crystal	space group	case	method	remark	result
Pt$_2$Co$_3$Mn$_3$	P4mm, #99	-1% biaxial strain in the (001) plane	GGA-PBE	not the ground state	unit-cell parameter a 3.748 Å; c 7.540 Å; calculated density 11.47 g/cm3; mean NN distance 2.571 Å; distance from manganese to the closest atom in its first coordination shell 2.603 Å; first-shell Mn bond distance (max.) 2.817 Å
NaCl-type SrTe	-	-	GGA-PBEsol	-	volume per atom 36.2 Å3/atom
NbTaC	P3m1, #156	+3% biaxial strain in the (11-20) plane	PW91	doubtful: it includes the strain energy of another functional's geometry	strain energy E$_s$ 14.72 meV per atom
TiSn2S3Se3	P3m1	-	PBE+D3(BJ)	-	calculated lowest direct band-gap energy E$_{dir}$ 0.328 eV
RuVO$_4$	Cmmm, #65	-2.4% uniaxial strain along [001]	GGA-PBE	-	volume per atom 10.1 Å3/atom
Ga$_2$NI	P3m1, #156	-	GGA-PBE	-	DOS within ~0.4 eV of E$_F$ 0.301 states/eV per atom
ZnHgCd$_2$S$_4$	P3m1, #156	-	GGA-PBE	-	volume per atom 24.8 Å3/atom
ordered AlSe$_{0.5}$S$_{0.5}$	R3m, #160	-	PET-OMAD-S+D3(BJ) (machine-learned potential)	-	minimum optical phonon frequency ω$_{min}$ at the Γ point (imaginary modes negative) 70.54 cm⁻¹
BiZn$_2$Ni$_2$As	P4mm, #99	-	SevenNet-l3i5 (machine-learned potential)	doubtful: it relaxed to a cell whose proportions differ from the given one's by over 8%	polycrystalline shear modulus in the Voigt-Reuss-Hill approximation 21.27 GPa; Young's modulus E in the Hill approximation 59.78 GPa; single-crystal elastic constant C11 132.8 GPa; single-crystal elastic constant C12 119.8 GPa; single-crystal elastic constant C13 79.38 GPa; single-crystal elastic constant C33 133.5 GPa
AgAl$_2$Sr	P4/mmm, #123	-	GGA-PBEsol	doubtful	average v$_F$ 7.449 10⁵ m/s
Ni$_2$PdSi$_3$	P4mm, #99	-	GGA-PBE	-	DOS within ~0.4 eV of E$_F$ 0.279 states/eV per atom
Li8HfO6	R-3	-	MACE-MPA-0 (machine-learned potential)	-	volume per atom 9.1 Å3/atom
PbSi5C6	P3m1	-	GFN1-xTB (tight binding)	-	hole effective mass m$_h$* harmonically averaged over directions 1.546 m0
WAsBr	-	two-dimensional crystal, +2% biaxial strain in its plane	rev-vdW-DF2	-	minimum optical phonon frequency ω$_{min}$ at the Γ point (imaginary modes negative) 131.3 cm⁻¹
SnTiS$_4$	P3m1, #156	-	PBE+D3(BJ)	-	electron effective mass m* 0.77 m0
Ti$_4$CN$_3$	Cmmm, #65	-	GGA-PBE	-	DOS within ~0.2 eV of E$_F$ 0.378 states/eV per atom
Cd$_2$SO	P4/mmm, #123	-	GGA-PBEsol	-	enthalpy of formation -0.63 eV per atom
CdAu$_2$Pt$_4$Li	Pmmm, #47	+2.4% biaxial strain in the (001) plane	DFT-LDA	-	unit-cell parameter a 2.840 Å; unit-cell parameter b 5.642 Å; c 7.751 Å; calculated density 17.29 g/cm3; mean NN distance 2.756 Å; distance from platinum to the closest atom in its first coordination shell 2.730 Å
GaTlTe$_2$	R-3m, #166	-	GGA-PBEsol	doubtful	average v$_F$ 6.907 10⁵ m/s
Sn2Si5Ge7	Imm2	Imm2 order with 29% unlike pairs	PET-OMAD-S (machine-learned potential)	-	K$_0$ 67 GPa
ReSSe	-	two-dimensional crystal, on the lattice of VSSe	DFT-LDA	-	vacuum work function 4.64 eV
CdZnO2	P3m1	on the lattice of MgZnO2	BLYP	-	minimum optical phonon frequency ω$_{min}$ at the Γ point (imaginary modes negative) 29.83 cm⁻¹
Ta2Mo2CN3	P4/mmm	at 8 GPa	GGA-PBEsol	doubtful	DOS within ~0.2 eV of E$_F$ 0.604 states/eV per atom
rutile MnO$_2$	-	-	PW91	not the ground state; doubtful	DOS within ~0.2 eV of E$_F$ 0.126 states/eV per atom; electron spin polarization in an energy window around E$_F$ 69.51 %